DFT results

compound; symmetry; case; functional; result; observed
Y4As3Bi; Cmmm; on the lattice of Y4Sb3Bi; r2SCAN; DOS near E_F (about ±0.2 eV) 0.069 states/eV per atom; -
FePt₃Cd₂; #123; cell parameters taken from FePt₃Zn₂; HSE06; "DOS near E_F (about ±0.2 eV) 0.334 states/eV per atom; near-E_F spin polarization -35.86 %; maximum atom-resolved spin moment 3.603 μ_B"; -
hcp Ni; P63/mmc; -; WC; "DOS near E_F (about ±0.2 eV) 1.980 states/eV per atom; Fermi-surface average of v_F 2.163 10⁵ m/s; near-E_F spin polarization -82.68 %; maximum atom-resolved spin moment 0.658 μ_B"; Ni (fcc, Fm-3m): ordered moment 0.6 μB (for Ni, 0 K, neutron diffraction)
Au₃Cu; #139; -; r2SCAN; "DOS near E_F (about ±0.2 eV) 0.262 states/eV per atom; Fermi-surface average of v_F 11.98 10⁵ m/s; VRH shear modulus G 17.17 GPa; E_Hill 49.67 GPa; relative total energy (Pm3̄m phase taken as zero) 4.03 meV atom⁻¹; VRH Poisson's ratio 0.447"; -